DFT results

compound & system & functional & remark & result \\
\hline
non-crystalline Ga-Zn oxide of metal composition Ga:Zn = 1:5 & Zn atom (bonded to 4 O at 1.96 to 2.16 Å), sample 6, generated by quenching, no defect introduced & LAK on r2SCAN geometries & such values missed their lab check; a learned potential made the glass & nuclear quadrupole coupling constant C_Q of ⁶⁷Zn 18.8 MHz \\
non-crystalline In-Zn oxide of metal composition In:Zn = 1:2 & Zn atom (bonded to 4 O; 3.86 Å from the defect) at interstitial H (charge -1; as H on metal; nearest metals Zn at 1.6 Å, In at 2.2 Å, Zn at 2.4 Å, Zn at 3.1 Å and In at 3.3 Å) & LAK on r2SCAN geometries & such values missed their lab check; a learned potential made the glass; usually not the lowest form at this charge & nuclear quadrupole coupling constant C_Q of ⁶⁷Zn -29.1 MHz \\
non-crystalline In-Zn oxide of metal composition In:Zn = 1:5 & Zn atom (bonded to 4 O; 3.29 Å from the defect) at an O vacancy holding one H (charge +1; as H on metal; the missing O was bonded to 1 In and 3 Zn; nearest metals Zn at 2.1 Å, Zn at 2.2 Å, Zn at 2.4 Å, In at 2.4 Å and Zn at 3.1 Å) & r2SCAN meta-GGA & such values missed their lab check; a learned potential made the glass & nuclear quadrupole coupling constant C_Q of ⁶⁷Zn 12.4 MHz; quadrupolar asymmetry 0.43 \\
non-crystalline In–Ga–Zn oxide with [In]:[Ga]:[Zn] = 2:1:3 & Zn atom (bonded to 4 O; 2.14 Å from the defect) at an O vacancy (charge +2; the missing O was bonded to 3 In and 1 Zn; nearest metals Zn at 2.1 Å, In at 2.2 Å, In at 2.4 Å, In at 2.6 Å and In at 3.5 Å) & r2SCAN meta-GGA & such values missed their lab check; a learned potential made the glass; includes a lasting rearrangement of the glass & nuclear quadrupole coupling constant C_Q of ⁶⁷Zn 26.9 MHz; quadrupolar asymmetry 0.20 \\